Compound; Symmetry; Method; E_f [eV per atom]
rhombohedral GdCuO2; R-3m, No. 166; r²SCAN; -2.50
triclinic Mg2FeRu(P2O7)2; P-1, No. 2; r²SCAN+D4; -2.32
orthorhombic LaAcO2Te; Cmcm, No. 63; HSE06; -2.51
hexagonal Ni2Si3; P63/mmc, No. 194; r²SCAN; -0.39
Sr16PtSn7O32; P2/m; r²SCANh; -2.57
rhombohedral BaCu6CdIn6O14; R-3, No. 148; HSE06; -1.27
hexagonal ordered W0.75Mo0.25Se2; P-6m2, No. 187; HSE06+D3; -0.67
orthorhombic BaLaAlO4; P212121, No. 19; r²SCAN; -3.41